Simulation summary

We ran PBEsol on HSE06 geometries on a complex of an oxygen vacancy and substitutional silicon on the hafnium site in polar orthorhombic hafnium oxide in #29 (charge +1, spin 1/2, on the O site with 4 Hf at a mean 2.18 Å, about C1 symmetry, nucleus: Hf with 6 O at 2.03 to 2.23 Å, 3.48 Å from the atom with the most spin) (remark: hardly checked against measurements for such a metal; the electron may be partly the host's own; the orbital term is left out, and may be large; the isotropic part lacks core polarization) and found that its isotropic component of the ¹⁷⁷Hf hyperfine tensor is 108 MHz and its ¹⁷⁷Hf anisotropic hyperfine parameter b (A∥ = a + 2b) is 11.3 MHz.